{"compound": "Sn3GeSi2N8", "space_group": "Pm", "system": "+1.5% biaxial strain in the (100) plane", "method": "DFT (r2SCAN)", "lattice parameter a [angstrom]": 8.104, "lattice constant b [angstrom]": 3.222, "lattice constant c [angstrom]": 8.468, "crystal density [g/cm3]": 5.156, "nearest-neighbor distance averaged over all atoms [angstrom]": 1.847, "shortest bond length from Ge to its first coordination sphere [angstrom]": 1.833}
{"compound": "MoReS₄", "space_group": "#187", "method": "PBE+D3(BJ)", "lattice parameter a [angstrom]": 3.136, "lattice constant c [angstrom]": 11.93, "crystal density [g/cm3]": 6.704, "nearest-neighbor distance averaged over all atoms [angstrom]": 2.398, "shortest bond length from Re to its first coordination sphere [angstrom]": 2.397, "longest Re bond length in the first coordination shell [angstrom]": 2.397}
{"compound": "SiC", "space_group": "#186", "system": "biaxially strained by -0.8% in the (0001) plane", "method": "DFT (PBE)", "lattice parameter a [angstrom]": 3.070, "lattice constant c [angstrom]": 40.56, "crystal density [g/cm3]": 3.218, "nearest-neighbor distance averaged over all atoms [angstrom]": 1.883, "shortest bond length from C to its first coordination sphere [angstrom]": 1.882, "longest C bond length in the first coordination shell [angstrom]": 1.902, "measured": "unstrained SiC (4H, P63mc): density 3.21 g/cm³"}
{"compound": "Ta2NbW2C5", "space_group": "C2/m", "system": "+0.75% uniaxial strain along [001]", "method": "DFT (r2SCAN)", "lattice parameter a [angstrom]": 10.40, "lattice constant b [angstrom]": 3.121, "lattice constant c [angstrom]": 7.723, "crystal density [g/cm3]": 13.42, "nearest-neighbor distance averaged over all atoms [angstrom]": 2.181, "shortest bond length from W to its first coordination sphere [angstrom]": 2.144}
{"compound": "ordered Hf₀.₅Ti₀.₅O₂", "space_group": "#12", "system": "uniaxial [010] strain of -1.5%", "method": "DFT (PBEsol)", "lattice parameter a [angstrom]": 10.85, "lattice constant b [angstrom]": 3.820, "lattice constant c [angstrom]": 7.749, "crystal density [g/cm3]": 6.433, "nearest-neighbor distance averaged over all atoms [angstrom]": 1.958, "shortest bond length from Hf to its first coordination sphere [angstrom]": 1.993, "measured": "unstrained Hf0.5Ti0.5O2 (Pbcn): density 7.21 g/cm³"}
{"compound": "InHF2", "space_group": "P4/mmm", "system": "+1.5% biaxial strain in the (001) plane", "method": "DFT (PBE)", "lattice parameter a [angstrom]": 4.318, "lattice constant c [angstrom]": 3.698, "crystal density [g/cm3]": 3.705, "nearest-neighbor distance averaged over all atoms [angstrom]": 2.004, "shortest bond length from F to its first coordination sphere [angstrom]": 2.159, "longest F bond length in the first coordination shell [angstrom]": 2.159}
{"compound": "Al₃P₂As", "space_group": "#156", "system": "uniaxial [0001] strain of -1%", "method": "DFT (PBE)", "lattice parameter a [angstrom]": 3.945, "lattice constant c [angstrom]": 19.22, "crystal density [g/cm3]": 2.792, "nearest-neighbor distance averaged over all atoms [angstrom]": 2.397, "shortest bond length from P to its first coordination sphere [angstrom]": 2.381, "longest P bond length in the first coordination shell [angstrom]": 2.401}
{"compound": "Hf₅FeSb₂", "space_group": "#140", "method": "DFT (PBE)", "lattice parameter a [angstrom]": 10.91, "lattice constant c [angstrom]": 5.564}
{"compound": "ordered SnW₀.₅Mo₀.₅Se₄", "space_group": "#44", "method": "r²SCAN+rVV10", "lattice parameter a [angstrom]": 3.532, "lattice constant b [angstrom]": 25.71, "lattice constant c [angstrom]": 6.126, "crystal density [g/cm3]": 6.860, "nearest-neighbor distance averaged over all atoms [angstrom]": 2.632, "shortest bond length from Mo to its first coordination sphere [angstrom]": 2.589}
{"compound": "hexagonal ReB2", "space_group": "P63/mmc", "method": "DFT (r2SCAN)", "lattice parameter a [angstrom]": 2.907, "lattice constant c [angstrom]": 7.471, "crystal density [g/cm3]": 12.62, "nearest-neighbor distance averaged over all atoms [angstrom]": 1.959, "measured": "a = 2.9, c = 7.478 Å (hexagonal, powder), density 12.669 g/cm³ (X-ray)"}
{"compound": "Fe₂ZrO₅", "space_group": "#63", "method": "PBE+U", "lattice parameter a [angstrom]": 3.855, "lattice constant b [angstrom]": 10.14, "lattice constant c [angstrom]": 10.45}
{"compound": "ordered PbS₀.₂₅Se₀.₂₅Te₀.₅", "space_group": "#160", "method": "DFT (LDA)", "lattice parameter a [angstrom]": 4.353, "lattice constant c [angstrom]": 42.55, "crystal density [g/cm3]": 8.526, "nearest-neighbor distance averaged over all atoms [angstrom]": 3.048, "shortest bond length from Se to its first coordination sphere [angstrom]": 3.021, "longest Se bond length in the first coordination shell [angstrom]": 3.040}